First-principles data

Crystal & Space group & Theory & Lowest optical phonon at the zone centre (negative if imaginary) [cm⁻¹] \\
\hline
Sc$_4$AsN$_3$ & Cm & LDA & 99.70 \\